Simulation summary

Task: estimate the r²SCAN with HSE06 band edges result for gallium replacing beryllium in bromellite (BeO) (remark: this method missed its lab check on levels).
Answer: zero-phonon line for hole capture in charge state -1 6.96 eV, relaxation energy for hole capture in charge state -1 1.83 eV, average vibrational quantum for hole capture by a center of charge -1 81 meV, lower-bound Huang-Rhys factor for capture of a hole by the defect with charge -1 22.4, classical activation energy for non-radiative capture of a hole by the defect with charge -1 3.60 eV and photoluminescence linewidth at 300 K for recombination of a valence-band hole with the defect in charge state -1 0.95 eV

Task: estimate the TASK on r²SCAN geometries result for zinc-blende SiC (3C, F-43m) containing 4.5×10²⁰ Sn atoms/cm³ in place of 0.926% of the C atoms (periodic array of neutral dopants, at the undoped r2SCAN lattice, no spin-orbit coupling) (remark: the same calculation in HSE06 missed its lab check; other states lie between the host-like edges).
Answer: theoretical change in the gap between the host-like VBM and CBM on doping 0.070 eV

Q: What does DFT-PBEsol give for Ca₂Ir₂Si (C2/c) (r2SCAN structure, axes b < c < a)?
A: The average Fermi velocity is 4.59 ×10⁵ m/s.

Task: estimate the DFT-r2SCAN result for an O atom (bonded to 2 Ga and 2 Zn; 2.48 Å from the defect) (the lower in coupling of 2 such) at an O vacancy holding two H (charge 0; as two H on metals; the missing O was bonded to 1 Ga and 3 Zn; nearest metals Ga at 1.8 Å, Zn at 2.0 Å, Zn at 2.2 Å, Zn at 2.2 Å and Ga at 3.0 Å) in amorphous In-Ga-Zn oxide (In:Ga:Zn = 1:3:2) (remark: such values missed their lab check; a learned potential made the glass).
Answer: ¹⁷O QCC (C_Q) -3.73 MHz and EFG tensor asymmetry 0.56

Q: What does DD-r²SCAN give for Mo on Zr's site in monoclinic ZrO2 (P21/c) (net spin 1 μB at charge +1 and 2 μB at charge 0) (remark: such values missed their lab check)?
A: The emission bandwidth at 0 K for electron capture by a center of charge +1 is 0.60 eV.

Task: estimate the rev-vdW-DF2 result for the reaction Al(C2H5)(Cp)* → Al(C2H5)* + (Cp)* on Al-terminated θ-CuAl2(001) (remark: this method puts whole depositions too far uphill; a bond is so stretched that an adsorbate may be little more than its pieces).
Answer: reaction energy at infinite separation of the adsorbed species -0.20 eV

Q: What does rev-vdW-DF2 give for CNH* dissociation into NH* and C* on Mo(111)?
A: The r(C···N) of the scissile bond in the transition structure is 1.95 Å, the ν‡ (magnitude of the imaginary frequency, fixed slab) is 414 cm-1, the transition-state net Bader charge of the adsorbate is -1.70 e and the ZPVE correction to the forward barrier height is -0.06 eV.

Task: estimate the HSE06 on r²SCAN geometries result for a Zn atom (bonded to 4 O; 3.28 Å from the defect) at an O vacancy holding two H (charge 0; as two H on metals; the missing O was bonded to 1 Ga and 2 Zn; nearest metals Zn at 1.5 Å, Zn at 2.7 Å, Zn at 2.8 Å, Zn at 3.5 Å and Ga at 3.5 Å) in amorphous InGaZnO4 (remark: such values missed their lab check; a learned potential made the glass; the structure isn't a minimum in HSE06; includes a lasting rearrangement of the glass; the sign means little, as η is near 1).
Answer: QCC C_Q for Zn-67 -25.2 MHz